Q: What does CCSD(T) with measured sublimation enthalpies and rev-vdW-DF2's formation energy of the solid give for the reaction Rh(CH2CHCH2)3(g) + AlCl3(g) + 3 H2(g) → RhAl(s) + 3 CH3CHCH2(g) + 3 HCl(g)?
A: The heat of reaction at 298 K (ΔH) is -0.95 eV.